First-principles data

HSE06 ΔSCF on r2SCAN geometries gives an In atom (neighbours O at 2.08, 2.14, 2.21, 2.26 and 2.28 Å; H at 1.89 Å; nearest metal Zn at 3.02 Å; 1.89 Å from the defect) at an O vacancy holding two H (charge 0; as two H on metals; the missing O was bonded to 3 In and 1 Zn; nearest metals Zn at 1.9 Å, In at 2.2 Å, In at 2.2 Å, In at 2.3 Å and Zn at 3.0 Å) in amorphous InGaZnO₄ (a-InGaZnO₄) (remark: not checked against measurements; a learned potential made the glass) a ΔE_B(In 3d) with respect to the pristine-film In average of -0.09 eV.